First-principles data

Crystal; Symmetry; Functional; Distance to the next valence band [eV]
AlAs3O9; Cc, monoclinic; DFT-r2SCAN; 0.01
Na2Nb4O11; Cc; DFT-r2SCAN; 0.00
KAg3Se2; C2/m, monoclinic; DFT-r2SCAN; 0.02
fibrous red elemental phosphorus; -; r2SCAN+rVV10; 0.03
HfS2 (hafnium disulphide); P6_3/mmc, hexagonal; r2SCAN+rVV10; 0.00
CsZrBS4; P2_1/m, monoclinic; DFT-r2SCAN; 0.47
K4CdCl6; R-3c; r2SCAN+rVV10; 0.00
Ba3GeSe4; Pmn21; r2SCAN+rVV10; 0.00
RbK5Br6; C2/m; r2SCAN+rVV10; 0.00
Ca6VN5; P6_3/mcm, hexagonal; DFT-r2SCAN; 0.30
KCa2BiCl8; P2/m, monoclinic; r2SCAN+rVV10; 0.10
CaTeO4 (calcium tellurate); P2_1/c, monoclinic; DFT-r2SCAN; 0.24
LiLaBiH; P4/nmm, tetragonal; DFT-r2SCAN; 0.34
Bi2Te3; C2/m; r2SCAN+rVV10; 0.30
CsCl-type CsI; Pm-3m; r2SCAN+rVV10; 0.00
NaTlIBr; R3m; r2SCAN+rVV10; 0.31
AgBSe2; Cm, monoclinic; r2SCAN+rVV10; 0.23
Rb4ZnSb2; R-3m, rhombohedral; r2SCAN+rVV10; 0.00
LaCu2AlS4; I222, orthorhombic; DFT-r2SCAN; 1.95
NaAgZn2Br6; C2/c, monoclinic; r2SCAN+rVV10; 0.00
LaCu3Co4O12; Im-3, cubic; r2SCAN+U; 0.00
Cs2KAu3As2; R-3m; r2SCAN+rVV10; 0.09
C36H16N4O2; P-1, triclinic; r2SCAN+rVV10; 0.51
C10H4Cl6N2; C2/c, monoclinic; r2SCAN+rVV10; 0.00